DFT results

With PBEsol, we obtain for a neutral S-on-Cr antisite in Cr4NiGaS8 (space group F-43m) (28-atom cell) a density of states within about 0.4 eV of the Fermi energy of 0.371 states/eV per atom, a spin polarisation of the electronic states near the Fermi level of 41.43 %, a total magnetization of the cell of 19.42 Bohr magnetons and a largest single-site spin moment (m_max) of 2.628 Bohr magnetons. With PBEsol, we obtain for LaZn₂GaAl (space group Imm2) a θD from the mean sound velocity of 357.0 K. Calculations on La2AgSi (space group P21/m) with r2SCAN+SOC yield a density of states within about 0.4 eV of the Fermi energy of 0.908 states/eV per atom. Calculations on a neutral vacancy on the Pd sublattice (site 3 of 4) in Sr₃YPd₈ (space group Cm) (36-atom supercell, elemental reference states) with PBEsol yield a formation energy E_f of 1.99 eV. With BEEF-vdW, we obtain for the (110) surface of Ca₃CuN₂O (space group P4/mmm) (9.8 Å thick layer) a vacuum work function of 3.59 eV. Calculations on Te substituting for Se in a sheet of ScAgP2Se6 (1 in 18) with PBEsol yield an ionization energy of 5.53 eV. Calculations on neutral interstitial S in RaHfS₃ (space group Amm2) (30-atom supercell, elemental reference states) with HSE06 (remark: doubtful: it includes the strain energy of another functional's geometry) yield a formation energy E_f of 4.00 eV. With PBEsol, we obtain for the (010) surface of CaYCuTe₃ (space group P2₁/m) (6.3 Å thick layer) a calculated VBM–CBM gap of 0.21 eV. With r2SCAN+D3(BJ)-ATM, we obtain for an isolated sheet of diindium pentatelluride (space group C2/m) (3L) an EA of 4.05 eV. Calculations on neutral Kr in an interstitial position in H₄CoO₂Br₂ (space group C2/m) (27-atom supercell, elemental reference states) with PBEsol yield a formation energy E_f of 1.35 eV. With r2SCAN, we obtain for Al on the Pt site in half-Heusler YbPtBi (1/16 substitution) an a of 6.723 Å, a mean dopant-site bond length (CN = 8) of 2.976 Å and an atomic volume change ΔΩ/Ω0 of 0.607 %. Calculations on Ag on the Pd site (10-fold site) in Pd₂GeSi (space group P4mm) (1/16 substitution) with vdW-DF3-opt1 yield a density of states within about 0.4 eV of the Fermi energy of 0.320 states/eV per atom. Calculations on the (010) surface of HfIn₂ (space group Cmmm) (6.7 Å thick layer) with HSE06 yield a vacuum work function of 3.97 eV. With r2SCAN+rVV10, we obtain for Cd on the Sn site in ilmenite-type zinc metastannate (1/8 substitution) a total magnetization of the cell of 2 Bohr magnetons and a largest single-site spin moment (m_max) of 0.246 Bohr magnetons. Calculations on a sheet of SrTl2O2 (space group R-3m) (1 layer) with r2SCAN+D3(BJ) yield a cleaving energy of 0.38 J/m2. Calculations on the (100) surface of Ba₂SbSnP (space group P2₁/m) (22.1 Å thick layer) with PBEsol yield an E_surf of 0.28 J/m2. With rVV10, we obtain for the (110) surface of rock-salt strontium sulphide (space group Fm3̄m) (8.4 Å thick layer) (remark: doubtful: it includes the strain energy of another functional's geometry) an E_surf of 0.99 J/m2. With r2SCAN, we obtain for Ta₂Nb₅ (space group C2/m) an a of 9.891 Å, a b of 4.678 Å and a unit-cell edge length c of 5.481 Å. With HISS+SOC, we obtain for the (110) surface of cadmium silicon phosphide (space group I4̄2d) (18.0 Å thick layer) a calculated Eg^dir of 2.178 eV. Experiment gives bulk CdSiP2 (I-42d) a smallest direct gap of 2.71 eV (300 K, reflectance spectra). With HSE06, we obtain for the (001) surface of NiAu₂ (space group C2/m) (6.7 Å thick layer) a magnetization M of 0.34 μ_B/atom. With HISS, we obtain for a neutral vacancy on the Nb sublattice in NbTi₃Si₃Ge (space group Pm) (32 atoms per supercell) (remark: doubtful: the cell, or its vacuum, may be too small for this result) a density of states within about 0.4 eV of the Fermi energy of 0.332 states/eV per atom. Calculations on neutral antisite In on the Cu sublattice in CaCuIn₄ (space group P2₁/m) (24 atoms per supercell) with optB88-vdW yield a density of states within about 0.4 eV of the Fermi energy of 0.335 states/eV per atom. With PBEsol+D3(BJ), we obtain for neutral H in an interstitial position in Ga₇AlP₈ (space group Pm) (32 atoms per supercell) (remark: doubtful: the moment doesn't fit the electron count, so bands are partly filled on this k-mesh) a calculated widest band gap in the vicinity of the Fermi level of 0.819 eV and a calculated E_LUMO − E_HOMO of 0.000 eV. With LDA, we obtain for Ca₃Pt₄Ga₂ (space group C2/m) (remark: doubtful) a density of states within about 0.2 eV of the Fermi energy of 0.477 states/eV per atom.